First-principles data

Formula  Case  Functional  Remark  Average out-of-plane polar cation–anion displacement in the bulk [Å]
wurtzite-type Al0.67Sc0.33N(0001) capacitor with Ti-terminated TiN(111) electrodes at zero bias  8 cation planes thick, ordered alloy with zigzag chains of the rarer cation, rock-salt TiN strained to fit the film, single domain, with Y in place of all the outermost cations at its top interface, polarized toward the top interface  r2SCAN+rVV10  not checked against measurements  0.50